Simulation summary

Q: What does LAK on r2SCAN geometries give for an O atom (bonded to 3 Ga at 1.85 to 1.93 Å) in low-density a-InGaZnO4 (ρ = 5.53 g/cm³) (defect-free, melt-quenched sample 3) (remark: such values missed their lab check; a learned potential made the glass)?
A: The C_Q (e²qQ/h) of ¹⁷O is 5.60 MHz.

Task: estimate the DFT-r2SCAN result for an O atom (bonded to 3 In at 2.01 to 2.14 Å) in In-Zn-O in the amorphous phase (In:Zn at. ratio 2:1) (defect-free, melt-quenched sample 2) (remark: such values missed their lab check; a learned potential made the glass).
Answer: C_Q (e²qQ/h) of ¹⁷O 5.31 MHz and EFG asymmetry parameter η 0.32

Task: estimate the LAK on r2SCAN geometries result for an O atom (bonded to 2 Ga and 1 Zn; to 1 In, 2 Ga and 1 Zn without the defect; 3.78 Å from the defect) at interstitial H (charge +1; as a hydroxyl; nearest metals In at 2.6 Å, In at 2.7 Å, In at 2.8 Å, Ga at 2.8 Å and In at 3.0 Å) in amorphous multicomponent oxide with In, Ga and Zn cations in a mole ratio of 3:1:1 (remark: such values missed their lab check; a learned potential made the glass).
Answer: C_Q (e²qQ/h) of ¹⁷O 4.55 MHz

Task: estimate the DFT-r2SCAN result for an O atom (bonded to 1 In, 1 Ga and 1 Zn; 3.90 Å from the defect) at interstitial H (charge +1; as a hydroxyl; nearest metals In at 2.6 Å, In at 2.8 Å, Ga at 2.8 Å, In at 2.9 Å and Ga at 3.1 Å) in amorphous multicomponent oxide with In, Ga and Zn cations in a mole ratio of 2:1:1 (remark: such values missed their lab check; a learned potential made the glass).
Answer: C_Q (e²qQ/h) of ¹⁷O 5.21 MHz and EFG asymmetry parameter η 0.16

Task: estimate the r2SCAN with semicore states result for an O atom (bonded to 3 In and 1 Zn at 2.05 to 2.19 Å) in amorphous multicomponent oxide with In, Ga and Zn cations in a mole ratio of 4:1:1 (defect-free, melt-quenched sample 3) (remark: such values missed their lab check; a learned potential made the glass).
Answer: C_Q (e²qQ/h) of ¹⁷O -2.74 MHz

Task: estimate the LAK on r2SCAN geometries result for an O atom (bonded to 3 In and 1 Ga; 3.69 Å from the defect) at interstitial H (charge -1; as H on metal; nearest metals In at 1.9 Å, In at 1.9 Å, Zn at 2.7 Å, In at 3.2 Å and In at 3.3 Å) in amorphous multicomponent oxide with In, Ga and Zn cations in a mole ratio of 3:2:1 (remark: such values missed their lab check; a learned potential made the glass; usually not the lowest form at this charge).
Answer: C_Q (e²qQ/h) of ¹⁷O 2.02 MHz

Task: estimate the LAK on r2SCAN geometries result for an O atom (bonded to 3 Ga at 1.82 to 2.16 Å) in amorphous multicomponent oxide with In, Ga and Zn cations in a mole ratio of 1:4:1 (defect-free, melt-quenched sample 2) (remark: such values missed their lab check; a learned potential made the glass).
Answer: C_Q (e²qQ/h) of ¹⁷O 6.68 MHz

Q: What does LAK on r2SCAN geometries give for an O atom (bonded to 3 Ga; 3.19 Å from the defect) at an O vacancy (charge +2; the missing O was bonded to 3 Ga; nearest metals Ga at 1.7 Å, Ga at 2.0 Å, Ga at 2.0 Å, Ga at 3.0 Å and Ga at 3.5 Å) in non-crystalline Ga2O3 (remark: such values missed their lab check; a learned potential made the glass; includes a lasting rearrangement of the glass)?
A: The C_Q (e²qQ/h) of ¹⁷O is 5.22 MHz.

Task: estimate the LAK on r2SCAN geometries result for an O atom (bonded to 1 In and 2 Ga at 1.85 to 2.09 Å) in amorphous In-Ga oxide (In:Ga = 1:1) (defect-free, quenched sample 3) (remark: such values missed their lab check; a learned potential made the glass).
Answer: C_Q (e²qQ/h) of ¹⁷O 5.66 MHz

Q: What does LAK on r2SCAN geometries give for an O atom (bonded to 1 In, 1 Ga and 1 Zn at 1.85 to 2.15 Å) in amorphous multicomponent oxide with In, Ga and Zn cations in a mole ratio of 1:2:1 (defect-free, melt-quenched sample 1) (remark: such values missed their lab check; a learned potential made the glass)?
A: The C_Q (e²qQ/h) of ¹⁷O is 5.43 MHz.

Q: What does LAK on r2SCAN geometries give for an O atom (bonded to 1 Ga and 2 Zn; to 2 Ga and 2 Zn without the defect; 3.02 Å from the defect) at an O vacancy holding two H (charge 0; as two H on metals; the missing O was bonded to 2 Ga and 1 Zn; nearest metals Ga at 1.8 Å, Zn at 2.0 Å, Zn at 2.5 Å, Zn at 2.6 Å and Zn at 3.5 Å) in Ga-Zn-O in the amorphous phase (Ga:Zn at. ratio 1:2) (remark: such values missed their lab check; a learned potential made the glass; includes a lasting rearrangement of the glass)?
A: The C_Q (e²qQ/h) of ¹⁷O is 2.84 MHz.

Q: What does HSE06 on r2SCAN geometries give for an O atom (bonded to 1 Ga and 2 Zn; 2.97 Å from the defect) at interstitial H (charge -1; as a hydroxyl; nearest metals Zn at 2.3 Å, Ga at 2.3 Å, Ga at 2.5 Å, Ga at 3.2 Å and Zn at 3.3 Å) in Ga-Zn-O in the amorphous phase (Ga:Zn at. ratio 1:1) (remark: such values missed their lab check; a learned potential made the glass; it may ionize in a larger cell; metals trap two of the electrons, and in HSE06 such forms are almost never as stable as charge +1; includes a lasting rearrangement of the glass; the sign means little, as η is near 1)?
A: The C_Q (e²qQ/h) of ¹⁷O is -4.08 MHz.

Q: What does LAK on r2SCAN geometries give for an O atom (bonded to 3 Ga and 1 Zn; 2.55 Å from the defect) at an O vacancy (charge +2; the missing O was bonded to 3 Ga; nearest metals Ga at 2.3 Å, Ga at 2.6 Å, Ga at 2.8 Å, Ga at 2.8 Å and Zn at 2.9 Å) in amorphous multicomponent oxide with In, Ga and Zn cations in a mole ratio of 1:3:2 (remark: such values missed their lab check; a learned potential made the glass)?
A: The C_Q (e²qQ/h) of ¹⁷O is 2.12 MHz.

Q: What does DFT-r2SCAN give for an O atom (bonded to 1 In and 3 Zn; 3.28 Å from the defect) at interstitial H (charge +1; as a hydroxyl; nearest metals Zn at 2.3 Å, In at 2.3 Å, Zn at 2.4 Å, Ga at 2.7 Å and Zn at 3.0 Å) in amorphous multicomponent oxide with In, Ga and Zn cations in a mole ratio of 2:1:3 (remark: such values missed their lab check; a learned potential made the glass)?
A: The C_Q (e²qQ/h) of ¹⁷O is -2.61 MHz and the EFG asymmetry parameter η is 0.72.

Task: estimate the LAK on r2SCAN geometries result for an O atom (bonded to 2 In and 2 Zn; 3.26 Å from the defect) at an O vacancy (charge +2; the missing O was bonded to 2 In and 2 Zn; nearest metals Zn at 2.3 Å, In at 2.6 Å, Zn at 2.8 Å, In at 2.8 Å and Ga at 3.1 Å) in amorphous In-Ga-Zn oxide (In:Ga:Zn = 5:1:3) (remark: such values missed their lab check; a learned potential made the glass; includes a lasting rearrangement of the glass).
Answer: C_Q (e²qQ/h) of ¹⁷O 2.95 MHz

Q: What does HSE06 on r2SCAN geometries give for an O atom (bonded to 1 In and 3 Zn; 3.36 Å from the defect) at interstitial H (charge +1; as a hydroxyl; nearest metals Zn at 2.3 Å, Zn at 2.4 Å, Zn at 2.8 Å, In at 2.9 Å and Zn at 2.9 Å) in amorphous multicomponent oxide with In, Ga and Zn cations in a mole ratio of 4:2:3 (remark: such values missed their lab check; a learned potential made the glass)?
A: The C_Q (e²qQ/h) of ¹⁷O is -3.12 MHz.

Task: estimate the DFT-r2SCAN result for an O atom (bonded to 3 In and 1 Zn at 2.01 to 2.26 Å) in amorphous multicomponent oxide with In, Ga and Zn cations in a mole ratio of 10:1:1 (defect-free, melt-quenched sample 4) (remark: such values missed their lab check; a learned potential made the glass).
Answer: C_Q (e²qQ/h) of ¹⁷O -2.71 MHz and EFG asymmetry parameter η 0.31

Q: What does HSE06 on r2SCAN geometries give for an O atom (bonded to 2 In and 1 Ga; 3.55 Å from the defect) at interstitial H (charge -1; as a hydroxyl; nearest metals In at 2.6 Å, In at 2.8 Å, In at 2.9 Å, Ga at 3.0 Å and In at 3.1 Å) in amorphous multicomponent oxide with In, Ga and Zn cations in a mole ratio of 2:2:1 (remark: such values missed their lab check; a learned potential made the glass; the structure isn't a minimum in HSE06; metals trap two of the electrons, and in HSE06 such forms are almost never as stable as charge +1; includes a lasting rearrangement of the glass)?
A: The C_Q (e²qQ/h) of ¹⁷O is 6.42 MHz.

Q: What does HSE06 on r2SCAN geometries give for an O atom (bonded to 3 In and 1 Zn; 3.91 Å from the defect) at interstitial H (charge +1; as a hydroxyl; nearest metals In at 2.5 Å, Ga at 2.7 Å, In at 2.7 Å, In at 2.9 Å and Ga at 2.9 Å) in amorphous multicomponent oxide with In, Ga and Zn cations in a mole ratio of 2:1:2 (remark: such values missed their lab check; a learned potential made the glass)?
A: The C_Q (e²qQ/h) of ¹⁷O is 3.73 MHz.

Q: What does HSE06 on r2SCAN geometries give for an O atom (bonded to 4 In; 3.91 Å from the defect) at interstitial H (charge -1; as a hydroxyl; nearest metals In at 2.6 Å, In at 2.7 Å, In at 2.8 Å, In at 2.8 Å and In at 3.1 Å) in non-crystalline In2O3 (remark: such values missed their lab check; a learned potential made the glass; it may ionize in a larger cell; metals trap two of the electrons, and in HSE06 such forms are almost never as stable as charge +1; includes a lasting rearrangement of the glass)?
A: The C_Q (e²qQ/h) of ¹⁷O is -1.33 MHz.

Task: estimate the r2SCAN with semicore states result for an O atom (bonded to 3 Ga at 1.84 to 2.15 Å) in Ga-Zn-O in the amorphous phase (Ga:Zn at. ratio 5:1) (defect-free, melt-quenched sample 1) (remark: such values missed their lab check; a learned potential made the glass).
Answer: C_Q (e²qQ/h) of ¹⁷O 5.91 MHz

Task: estimate the LAK on r2SCAN geometries result for an O atom (bonded to 1 In and 3 Zn; 3.05 Å from the defect) at an O vacancy (charge 0; the missing O was bonded to 1 In, 1 Ga and 2 Zn; nearest metals Ga at 1.7 Å, In at 1.8 Å, Zn at 1.9 Å, Zn at 2.8 Å and Zn at 2.9 Å) in amorphous multicomponent oxide with In, Ga and Zn cations in a mole ratio of 5:1:6 (remark: such values missed their lab check; a learned potential made the glass).
Answer: C_Q (e²qQ/h) of ¹⁷O 1.40 MHz

Task: estimate the LAK on r2SCAN geometries result for an O atom (bonded to 2 Ga and 2 Zn; to 2 Ga and 1 Zn without the defect; 2.93 Å from the defect) at an O vacancy (charge 0; the missing O was bonded to 1 In, 1 Ga and 1 Zn; nearest metals Ga at 1.4 Å, Zn at 1.5 Å, In at 2.8 Å, Ga at 3.3 Å and Zn at 3.5 Å) in amorphous multicomponent oxide with In, Ga and Zn cations in a mole ratio of 1:1:4 (remark: such values missed their lab check; a learned potential made the glass).
Answer: C_Q (e²qQ/h) of ¹⁷O 3.07 MHz

Task: estimate the HSE06 on r2SCAN geometries result for an O atom (bonded to 2 In and 1 Zn at 2.03 to 2.08 Å) in amorphous multicomponent oxide with In, Ga and Zn cations in a mole ratio of 1:1:2 (defect-free, melt-quenched sample 4) (remark: such values missed their lab check; a learned potential made the glass).
Answer: C_Q (e²qQ/h) of ¹⁷O 5.52 MHz